First-principles data

formula & space group & method & result \\
\hline
Zr2TiCo3Cu6 & Fmmm & SevenNet-l3i5 (machine-learned potential) & mean atomic volume 13.4 Å3/atom \\
cubic Ni$_2$CuPb & Fm$\bar{3}$m, cubic & PBEsol & ΔE$_f$ 0.15 eV atom⁻¹ \\